DFT results

We ran DFT-r2SCAN on orthorhombic MgScO(BO3) [Pnma, orthorhombic] and found that its electronic permittivity is 3.28, its lowest optical vibration at Γ is 102 cm⁻¹ and its highest vibration at Γ, with the longitudinal shift is 1428 cm⁻¹.
When orthorhombic Gd2TiO5 is calculated with HSE06, on the structure from r2SCAN+U, the electronic permittivity is 3.99.
We ran DFT-r2SCAN on tetragonal Ga2GeS [I-42d, tetragonal] and found that its electronic permittivity is 11.02.
When triclinic Li3V5O10 [P-1, triclinic] is calculated with HSE06, on the structure from r2SCAN+U, the electronic permittivity is 4.56.
When BaZn(CO3)2 [R-3] is calculated with r2SCANh, the electronic permittivity is 2.82, the lowest optical vibration at Γ is -42 cm⁻¹ and the highest vibration at Γ, with the longitudinal shift is 1583 cm⁻¹.
We ran r2SCANh on cubic ordered Ba0.75Sr0.25O [Pm-3m, cubic] and found that its electronic permittivity is 3.64, its lowest optical vibration at Γ is -71 cm⁻¹ and its highest vibration at Γ, with the longitudinal shift is 430 cm⁻¹.
When NaZnAsO4 [P63] is calculated with r2SCANh, the electronic permittivity is 2.71, the lowest optical vibration at Γ is 45 cm⁻¹ and the highest vibration at Γ, with the longitudinal shift is 915 cm⁻¹.
We ran DFT-r2SCAN on HgZn3Te4 [Pmn21] and found that its electronic permittivity is 8.55.
We ran DFT-r2SCAN on orthorhombic Sc2S3 [Fddd, orthorhombic] and found that its electronic permittivity is 7.08, its lowest optical vibration at Γ is 80 cm⁻¹, its highest vibration at Γ, with the longitudinal shift is 400 cm⁻¹ and its mean frequency of the polar vibrations is 218 cm⁻¹.
When FeSi-type RuSi [P213] is calculated with r2SCAN0, the electronic permittivity is 17.35, the lowest optical vibration at Γ is 182 cm⁻¹ and the highest vibration at Γ, with the longitudinal shift is 521 cm⁻¹.
We ran r2SCAN+U on CaV2O6 [C2/m] and found that its electronic permittivity is 3.73, its lowest optical vibration at Γ is 114 cm⁻¹, its highest vibration at Γ, with the longitudinal shift is 1052 cm⁻¹, its lowest polar vibration is 125 cm⁻¹ and its static birefringence is 1.399.
We ran HSE06, on the structure from r2SCAN+U+rVV10 on monoclinic Gd2W4O15 [P21/c, monoclinic] and found that its electronic permittivity is 3.23.
We ran HSE06, on the structure from r2SCAN on monoclinic CaYO2(O2) [Cm, monoclinic] and found that its electronic permittivity is 3.20.
When tetragonal Ba2ZnN2 [I4/mmm, tetragonal] is calculated with B3LYP, the electronic permittivity is 5.48, the lowest optical vibration at Γ is 76 cm⁻¹ and the highest vibration at Γ, with the longitudinal shift is 736 cm⁻¹.
When rhombohedral Cd2MnSnO6 [R3, rhombohedral] is calculated with HSE06, on the structure from r2SCAN, the electronic permittivity is 4.92.
When tetragonal ordered BaHf0.5Ti0.5O3 [P4mm, tetragonal] is calculated with DFT-HSE06, the electronic permittivity is 4.43, the lowest optical vibration at Γ is 90 cm⁻¹ and the highest vibration at Γ, with the longitudinal shift is 776 cm⁻¹.
When monoclinic Ag2HgSiSeS3 [Pc, monoclinic] is calculated with r2SCANh, the electronic permittivity is 6.44, the lowest optical vibration at Γ is 24 cm⁻¹ and the highest vibration at Γ, with the longitudinal shift is 532 cm⁻¹.
When monoclinic Dy2Ge2O7 [C2/m, monoclinic] is calculated with DFT-HSE06, the electronic permittivity is 3.14, the lowest optical vibration at Γ is 65 cm⁻¹ and the highest vibration at Γ, with the longitudinal shift is 1016 cm⁻¹.
When RbAgO [I4/mmm] is calculated with DFT-r2SCAN, the electronic permittivity is 3.55, the lowest optical vibration at Γ is 41 cm⁻¹ and the highest vibration at Γ, with the longitudinal shift is 542 cm⁻¹.
We ran DFT-r2SCAN on ZnIn2SnP4 [I-42m] and found that its electronic permittivity is 10.15, its lowest optical vibration at Γ is 77 cm⁻¹, its highest vibration at Γ, with the longitudinal shift is 354 cm⁻¹ and its largest principal static permittivity is 12.82.
We ran HSEsol on orthorhombic Ca3PbSe4 [Pmmm, orthorhombic] and found that its electronic permittivity is 6.85, its lowest optical vibration at Γ is 55 cm⁻¹ and its highest vibration at Γ, with the longitudinal shift is 255 cm⁻¹.
We ran r2SCANh on trigonal MgBe2As2 [P-3m1, trigonal] and found that its electronic permittivity is 9.09, its lowest optical vibration at Γ is 105 cm⁻¹ and its highest vibration at Γ, with the longitudinal shift is 509 cm⁻¹.
When triclinic AlVO4 [P-1, triclinic] is calculated with r2SCAN+U, the electronic permittivity is 3.61, the lowest optical vibration is 100 cm⁻¹, the highest vibration at Γ, with the longitudinal shift is 1084 cm⁻¹, the largest principal refractive index is 1.91 and the largest principal Born charge of V is 4.13 e.
When orthorhombic SrAl2SiO3N2 [P212121, orthorhombic] is calculated with r2SCANh, the electronic permittivity is 3.20, the lowest optical vibration at Γ is 79 cm⁻¹ and the highest vibration at Γ, with the longitudinal shift is 1049 cm⁻¹.